Compound & Space group & Case & Theory & Remark & Result \\
\hline
CoCu₃Ni & Imm2 & [001], [010] shear strain component = +5.4% & PBEsol+DMFT & - & maximum long-time d-shell magnetic moment in the paramagnetic phase 1.210 Bohr magnetons; maximum instantaneous local moment of a d shell 1.675 Bohr magnetons; quasiparticle mass renormalization 3.183 \\
Al₃CoHfNi₂Zr₂ & Amm2 & under biaxial strain of +1% in the (001) plane & PBEsol+DMFT & - & maximum long-time d-shell magnetic moment in the paramagnetic phase 0.126 Bohr magnetons; maximum instantaneous local moment of a d shell 1.356 Bohr magnetons; quasiparticle mass renormalization 1.122 \\
MoSe₄Te₂V₂ & P6̄m2 & - & PBEsol+DMFT & - & maximum long-time d-shell magnetic moment in the paramagnetic phase 0.656 Bohr magnetons; maximum instantaneous local moment of a d shell 1.901 Bohr magnetons; quasiparticle mass renormalization 1.570 \\
Mo₂Se₈SnV & P3m1 & - & PBEsol+DMFT & - & maximum long-time d-shell magnetic moment in the paramagnetic phase 0.868 Bohr magnetons; maximum instantaneous local moment of a d shell 2.014 Bohr magnetons; quasiparticle mass renormalization 1.618 \\
Al₃MoSc₂Ti₂ & I4̄m2 & - & PBEsol+DMFT & - & maximum long-time d-shell magnetic moment in the paramagnetic phase 0.190 Bohr magnetons; maximum instantaneous local moment of a d shell 1.681 Bohr magnetons; quasiparticle mass renormalization 1.136 \\
GeO₄Ti & I4̄ & cell parameters taken from SiGeO₄ & PBEsol+DMFT & - & maximum long-time d-shell magnetic moment in the paramagnetic phase 0.000 Bohr magnetons; maximum instantaneous local moment of a d shell 1.209 Bohr magnetons \\
C₂CuK₂O₆ & Fdd2 & under an applied pressure of 9 GPa & PBEsol+DMFT & - & maximum long-time d-shell magnetic moment in the paramagnetic phase 0.817 Bohr magnetons; maximum instantaneous local moment of a d shell 0.920 Bohr magnetons \\
Co₂NiRu₅ & R3̄m & - & PBEsol+DMFT & - & maximum long-time d-shell magnetic moment in the paramagnetic phase 1.304 Bohr magnetons; maximum instantaneous local moment of a d shell 1.807 Bohr magnetons; quasiparticle mass renormalization 3.117 \\
Y2Mn3RuSi4 & P-4m2 & - & PBEsol+DMFT & - & maximum long-time d-shell magnetic moment in the paramagnetic phase 2.465 Bohr magnetons; maximum instantaneous local moment of a d shell 2.872 Bohr magnetons \\
ordered MnSe₀.₇₅S₀.₂₅ & P4̄3m & cell parameters taken from Mg₄Se₃S & PBEsol+DMFT & - & maximum long-time d-shell magnetic moment in the paramagnetic phase 4.507 Bohr magnetons; maximum instantaneous local moment of a d shell 4.550 Bohr magnetons \\
Co₄Ni & Immm & under biaxial strain of -0.8% in the (100) plane & PBEsol+DMFT & - & maximum long-time d-shell magnetic moment in the paramagnetic phase 0.864 Bohr magnetons; maximum instantaneous local moment of a d shell 1.638 Bohr magnetons; quasiparticle mass renormalization 2.295 \\
AgNb₂ & Cmmm & - & PBEsol+DMFT & - & maximum long-time d-shell magnetic moment in the paramagnetic phase 0.138 Bohr magnetons; maximum instantaneous local moment of a d shell 1.758 Bohr magnetons; quasiparticle mass renormalization 1.126 \\
Hf3Ru & Pm-3n & - & PBEsol+DMFT & doubtful: differences from other cells or methods may come from unequal k-meshes, smearings or other settings & maximum long-time d-shell magnetic moment in the paramagnetic phase 0.073 Bohr magnetons; maximum instantaneous local moment of a d shell 1.547 Bohr magnetons; quasiparticle mass renormalization 1.026 \\
MoTaW₆ & Cmmm & - & PBEsol+DMFT & - & maximum long-time d-shell magnetic moment in the paramagnetic phase 0.057 Bohr magnetons; maximum instantaneous local moment of a d shell 1.718 Bohr magnetons; quasiparticle mass renormalization 1.010 \\
rhombohedral FeLaO₃ & - & uniaxial ε_[112̄0] = +2%, ε⊥ = 0 & PBEsol+DMFT & - & maximum long-time d-shell magnetic moment in the paramagnetic phase 4.655 Bohr magnetons; maximum instantaneous local moment of a d shell 4.686 Bohr magnetons \\
ordered TiCo₂Ga₀.₅Al₀.₅ & P4/mmm & ordered, space group P4/mmm, 67% unlike pairs & PBEsol+DMFT & - & maximum long-time d-shell magnetic moment in the paramagnetic phase 0.290 Bohr magnetons; maximum instantaneous local moment of a d shell 1.594 Bohr magnetons; quasiparticle mass renormalization 1.553 \\
Ba2PtNiZn6 & Fm-3m & - & PBEsol+DMFT & - & maximum long-time d-shell magnetic moment in the paramagnetic phase 0.028 Bohr magnetons; maximum instantaneous local moment of a d shell 0.858 Bohr magnetons; quasiparticle mass renormalization 1.018 \\
AgCu₂Ru₃ & P3m1 & - & PBEsol+DMFT & - & maximum long-time d-shell magnetic moment in the paramagnetic phase 0.384 Bohr magnetons; maximum instantaneous local moment of a d shell 1.612 Bohr magnetons; quasiparticle mass renormalization 1.300 \\
Si₂Ti₅Zn & I4/mmm & - & PBEsol+DMFT & - & maximum long-time d-shell magnetic moment in the paramagnetic phase 0.258 Bohr magnetons; maximum instantaneous local moment of a d shell 1.707 Bohr magnetons; quasiparticle mass renormalization 1.231 \\
FeO₆OsSr & P3̄1m & - & PBEsol+DMFT & not the ground state & maximum long-time d-shell magnetic moment in the paramagnetic phase 2.946 Bohr magnetons; maximum instantaneous local moment of a d shell 3.197 Bohr magnetons \\
NbS₄Sn & P2/m & cell parameters taken from NbPtS₄ & PBEsol+DMFT & - & maximum long-time d-shell magnetic moment in the paramagnetic phase 0.251 Bohr magnetons; maximum instantaneous local moment of a d shell 1.673 Bohr magnetons; quasiparticle mass renormalization 1.159 \\
Fe₃MnSi₄ & R3 & under biaxial strain of +0.8% in the (0001) plane & PBEsol+DMFT & - & maximum long-time d-shell magnetic moment in the paramagnetic phase 0.574 Bohr magnetons; maximum instantaneous local moment of a d shell 1.898 Bohr magnetons; quasiparticle mass renormalization 1.524 \\
Ba2CoB2O6 & R-3m & +3.6% biaxial strain in the (0001) plane, other dimensions held & PBEsol+DMFT & - & maximum long-time d-shell magnetic moment in the paramagnetic phase 2.900 Bohr magnetons; maximum instantaneous local moment of a d shell 2.917 Bohr magnetons \\
AlC₃Cr₂Zr₂ & P6₃/mmc & - & PBEsol+DMFT & - & maximum long-time d-shell magnetic moment in the paramagnetic phase 1.181 Bohr magnetons; maximum instantaneous local moment of a d shell 2.228 Bohr magnetons; quasiparticle mass renormalization 2.283 \\
Co₄PdPt & P3m1 & - & PBEsol+DMFT & - & maximum long-time d-shell magnetic moment in the paramagnetic phase 1.165 Bohr magnetons; maximum instantaneous local moment of a d shell 1.750 Bohr magnetons; quasiparticle mass renormalization 2.528 \\
Fe3Sn & P63/mmc & - & PBEsol+DMFT & - & maximum long-time d-shell magnetic moment in the paramagnetic phase 1.646 Bohr magnetons; maximum instantaneous local moment of a d shell 2.249 Bohr magnetons; quasiparticle mass renormalization 4.325 \\
Cu₂NiSn & P4/mmm & -4.5% [110] uniaxial strain & PBEsol+DMFT & - & maximum long-time d-shell magnetic moment in the paramagnetic phase 0.044 Bohr magnetons; maximum instantaneous local moment of a d shell 0.924 Bohr magnetons; quasiparticle mass renormalization 1.138 \\
Hf₃MnPd₁₂ & P4/mmm & [001], [110] shear strain component = +1.5% & PBEsol+DMFT & - & maximum long-time d-shell magnetic moment in the paramagnetic phase 4.169 Bohr magnetons; maximum instantaneous local moment of a d shell 4.237 Bohr magnetons \\
FeRuAu2O8 & I-4 & - & PBEsol+DMFT & - & maximum long-time d-shell magnetic moment in the paramagnetic phase 0.955 Bohr magnetons; maximum instantaneous local moment of a d shell 1.961 Bohr magnetons \\
Cl₅K₂MoO & I4mm & uniaxial ε_[100] = -3%, ε⊥ = 0 & PBEsol+DMFT & - & maximum long-time d-shell magnetic moment in the paramagnetic phase 0.927 Bohr magnetons; maximum instantaneous local moment of a d shell 1.738 Bohr magnetons \\
GaPtV & Cmcm & -3% [010] uniaxial strain & PBEsol+DMFT & - & maximum long-time d-shell magnetic moment in the paramagnetic phase 1.143 Bohr magnetons; maximum instantaneous local moment of a d shell 2.200 Bohr magnetons; quasiparticle mass renormalization 2.019 \\
Fe₆GaGe & P6̄m2 & - & PBEsol+DMFT & - & maximum long-time d-shell magnetic moment in the paramagnetic phase 1.638 Bohr magnetons; maximum instantaneous local moment of a d shell 2.268 Bohr magnetons; quasiparticle mass renormalization 4.216 \\